First-principles data

According to DFT (LDA), a neutral Ni vacancy in Co4NiCu3 in R-3m (32-atom cell, from the pure elements) (remark: doubtful: it includes the strain energy of another functional's geometry) has a defect formation energy of 1.8 eV.
According to DFT-PBEsol, a neutral molybdenum-on-tantalum antisite (next to 2 Mo and 6 W) in Ta3W2Mo in #65 (36-atom simulation cell, with respect to the elemental phases) has a defect formation energy of 0.0 eV.